Relaxed structures from a DFT study of gaseous TeCl(NEt2); name: chloro(diethylamido)tellurium

They can include metastable forms and fragments. An ion may have rearranged or come apart. Learned potentials proposed many of the starting structures.

The neutral form of TeCl(NEt2) (4 C, 1 Cl, 10 H, 1 N and 1 Te atoms, singlet), relaxed in ωB97X-D3(BJ):
17
pbc="F F F"
Te 0.325 2.352 0.256
Cl 0.606 2.408 -2.095
C -2.371 0.362 0.53
C -1.06 -0.277 0.099
N 0.129 0.433 0.586
C 1.346 -0.385 0.643
C 1.884 -0.839 -0.713
H -2.512 1.35 0.068
H -2.404 0.486 1.624
H -3.215 -0.276 0.224
H -1.036 -0.376 -1.003
H -1.001 -1.3 0.509
H 2.113 0.197 1.173
H 1.118 -1.264 1.273
H 2.138 0.027 -1.342
H 1.149 -1.451 -1.257
H 2.792 -1.447 -0.575

The cation of TeCl(NEt2) (4 C, 1 Cl, 10 H, 1 N and 1 Te atoms, charge +1, doublet), relaxed in ωB97X-D3(BJ):
17
pbc="F F F"
Te 0.11 -1.745 -1.43
Cl -0.212 -0.673 -3.4
C 0.108 -1.918 1.567
C -0.283 -0.497 1.203
N -0.346 -0.258 -0.244
C -0.589 1.117 -0.696
C 0.713 1.89 -0.898
H -0.621 -2.657 1.191
H 0.123 -2.028 2.66
H 1.122 -2.173 1.215
H -1.277 -0.246 1.613
H 0.435 0.227 1.625
H -1.178 1.086 -1.622
H -1.216 1.587 0.078
H 1.309 1.923 0.026
H 0.48 2.925 -1.19
H 1.322 1.44 -1.697

The anion of TeCl(NEt2) (4 C, 1 Cl, 10 H, 1 N and 1 Te atoms, charge -1, doublet), relaxed in ωB97X-D3(BJ):
17
pbc="F F F"
Te 0.444 2.03 -1.061
Cl 1.072 3.357 -3.435
C -2.348 0.545 0.434
C -1.089 -0.296 0.254
N 0.126 0.502 0.309
C 1.295 -0.239 0.748
C 1.787 -1.307 -0.235
H -2.417 1.303 -0.361
H -2.323 1.073 1.402
H -3.251 -0.089 0.397
H -1.171 -0.867 -0.696
H -1.046 -1.055 1.062
H 2.105 0.488 0.92
H 1.075 -0.719 1.726
H 2.03 -0.838 -1.201
H 1.019 -2.078 -0.412
H 2.692 -1.812 0.148

The neutral form of Te(NEt2) (4 C, 10 H, 1 N and 1 Te atoms, doublet), relaxed in ωB97X-D3(BJ):
16
pbc="F F F"
Te -2.617 0.497 0.767
C -0.408 -1.364 -1.714
C -0.38 0.067 -1.182
N -0.765 0.145 0.224
C 0.297 -0.051 1.206
C 1.037 1.244 1.53
H -0.092 -1.393 -2.77
H 0.265 -2.019 -1.138
H -1.427 -1.774 -1.644
H 0.63 0.499 -1.294
H -1.065 0.699 -1.766
H 1.001 -0.808 0.816
H -0.148 -0.469 2.121
H 1.485 1.687 0.626
H 0.341 1.979 1.963
H 1.846 1.06 2.256

The cation of Te(NEt2) (4 C, 10 H, 1 N and 1 Te atoms, charge +1, singlet), relaxed in ωB97X-D3(BJ):
16
pbc="F F F"
Te 0.451 -0.31 2.138
C 0.14 2.474 0.598
C -0.063 1.293 -0.325
N 0.063 -0.043 0.297
C -0.144 -1.151 -0.662
C -0.034 -2.547 -0.092
H -0.602 2.498 1.411
H 1.149 2.488 1.037
H 0.02 3.396 0.01
H -1.066 1.319 -0.784
H 0.664 1.31 -1.155
H 0.591 -0.993 -1.469
H -1.14 -0.983 -1.106
H 0.967 -2.749 0.32
H -0.785 -2.737 0.689
H -0.211 -3.266 -0.906

The anion of Te(NEt2) (4 C, 10 H, 1 N and 1 Te atoms, charge -1, singlet), relaxed in ωB97X-D3(BJ):
16
pbc="F F F"
Te -1.202 -0.248 2.065
C 0.404 2.395 0.542
C -0.166 1.249 -0.286
N 0.009 -0.048 0.349
C -0.236 -1.115 -0.609
C 0.263 -2.471 -0.125
H -0.112 2.457 1.511
H 1.476 2.227 0.737
H 0.285 3.357 0.011
H -1.238 1.458 -0.514
H 0.363 1.223 -1.261
H 0.3 -0.858 -1.547
H -1.317 -1.194 -0.875
H 1.342 -2.423 0.099
H -0.262 -2.762 0.797
H 0.092 -3.247 -0.893
